Simulation summary

Crystal  Case  Functional  Remark  Isotropic ¹⁷⁷Hf hyperfine coupling a [MHz]  Axial ¹⁷⁷Hf hyperfine coupling b (A∥ = a + 2b) [MHz]
monoclinic HfO2  Ti on the Hf site complexed with the O vacancy, charge -1, spin 1/2, on the O site with 3 Hf at a mean 2.08 Å, about C1 symmetry, nucleus: Hf with 7 O at 2.05 to 2.24 Å, 3.55 Å from the atom with the most spin  r²SCAN on HSE06 geometries  hardly checked against measurements for such a metal; the isotropic part lacks core polarization  7.49  -0.28